DFT results

formula; symmetry; system; functional; V/N [Å³ per atom]
PdRuF6; R-3, #148; +1% biaxial strain in the (0001) plane; SevenNet-0 (machine-learned potential); 14.4
BeZnSe2; P3m1, #156; -3% uniaxial strain along [0001]; r²SCAN; 19.6